Computed values

Calculations on Zn_Hf point defect close to the interface of amorphous HfO2 on amorphous InGa3Zn2O8 (layer: amorphous HfO2, distance from interface 2: 0.9 Å, bonded atoms: 6 O) with HISS (remark: one site in one model; a metastable level in HSE06; includes a wider rearrangement of the stack; involves a charge at which the stack's own anions bond to each other; not converged with the cell's size; the same calculation in HSE06 missed its lab check) yield a (+2/+1) charge transition level above the VBM of amorphous InGa3Zn2O8 of 1.66 eV.